Computed values

Al1 As1 B5 P5 (Pm), uniaxially strained by -1% along [010] by DFT (PBEsol) => lowest ω_opt(Γ) (< 0 if imaginary) 59.45 1/cm
Ac1 La1 S2 Se2 Tl2 (P2/m) by DFT (PBEsol) => volume 31 Å³/atom